compound  symmetry  system  method  remark  result
hexagonal V2ScB6  P6/mmm  (10-10) slab, 9.1 Å thin film  HSE06  doubtful: it includes the strain energy of another functional's geometry  surface energy 4.22 J/m2
monoclinic VK2Br6  C2/m  (110) slab, 11.7 Å thin film  HSE06  -  calculated band gap 1.92 eV
cubic PtIrGe  F-43m  Pt_i^{0} defect, 24 atoms/cell  r2SCAN  -  largest shift of a host atom 0.100 Å
TiVSnS6  R3  sheet, 1 layer  vdW-DF3-opt1  -  density of states within about 0.2 eV of the Fermi level 0.325 states/eV per atom
orthorhombic CoTa5  Cmmm  (010) slab, 19.9 Å thin film  r2SCAN+rVV10  -  work function 4.77 eV
tetragonal ordered In0.25Ga0.75N  I-42m  (100) slab, 11.6 Å thin film  HSE06  -  mean distance to the nearest neighbour 1.901 Å; distance between the film's outermost nuclei 10.85 Å; shortest distance between two atoms 1.211 Å
AgBi3O4Br2  Amm2  Ge substituting for Bi (site 2 of 3), 1 in 9  r2SCAN  -  substitution energy 0.81 eV
HfZr3S8  R-3m  -  rev-vdW-DF2  -  mean electron effective mass 0.45 m_e
orthorhombic Cu3CaO4  Cmmm  S_O defect, 12.5% S doping  B3LYP  doubtful: a hybrid seldom loses a moment, so this one has probably kept a false state from its start  calculated widest gap near the Fermi level 1.820 eV; calculated gap between filled and empty levels 1.820 eV; net spin moment of the cell 0.000 μB; largest spin moment on one atom 0.629 μB
orthorhombic RuCoCaP2  F222  -  PBEsol  -  lattice constant a 5.466 Å; lattice constant b 5.469 Å; lattice constant c 9.779 Å; density 5.954 g/cm³; mean distance to the nearest neighbour 2.422 Å; mean distance from Co to its 4 nearest neighbours 2.276 Å
tetragonal ordered ZnSe0.5Te0.5  I-42d  -  HSE06  -  hole mass (harmonic mean over directions) 0.323 m_e
orthorhombic ordered In0.2Ga0.8Sb  Imm2  -  r2SCANh  doubtful  refractive index at 589 nm 4.747; extinction coefficient at 589 nm 1.111
cubic Zn4MnZr  F-43m  Mn_Zn^{0} defect, relative to the pure elements, supercell of 24 atoms  PBEsol  -  formation energy 0.51 eV
tetragonal Ra2TeF2  I4/mmm  As_Te defect, site fraction 1/5  BEEF-vdW  -  net spin moment of the cell 0.999 μB
Pt3AgGa2  P4/mmm  (110) surface, 8.1 Å film  PBEsol  -  work function 4.92 eV
Ag3Cu4  R-3m  (11-20) surface, 5.5 Å film  MACE-MPA-0 (machine-learned potential)  -  surface energy 0.98 J/m2
cubic InAgNi4  F-43m  Co_Ni defect, site fraction 1/16  BEEF-vdW  doubtful: it includes the strain energy of another functional's geometry  substitution energy 0.39 eV
WTi2SiC4  Pm  neutral W vacancy (site 2 of 2), 32-atom cell, from the pure elements  AM05  doubtful: it includes the strain energy of another functional's geometry  formation energy 3.67 eV
Sr2Pt4Al3Si  C222  neutral Si-on-Al antisite (4-fold site), 30-atom cell, from the pure elements  PBEsol  -  formation energy 0.09 eV
tetragonal Ir2VNb4Zr  P-4m2  -  PBEsol  -  density of states within about 0.4 eV of the Fermi level 0.792 states/eV per atom; energy of mixing from ZrNb5Ir2 and ZrV5Ir2 in the P-4m2 structure 13.28 meV/atom
PtPdAgB  R3m  (11-20) surface, 6.1 Å film  HSE06  doubtful  density of states within about 0.2 eV of the Fermi level 0.188 states/eV per atom
monoclinic BiYAl2O6  Cm  -  PBEsol  -  volume 11.6 Å³/atom
trigonal AlLaGe2  P-3m1  -  SevenNet-0 (machine-learned potential)  -  volume 23.3 Å³/atom
rhombohedral Pd3S2  R32  (10-11) slab, 4.4 Å thin film  PBEsol+DMFT  -  largest lasting moment of a d shell in the paramagnet 0.064 μB; largest instantaneous moment of a d shell 0.881 μB; mass enhancement of the quasiparticles 1.114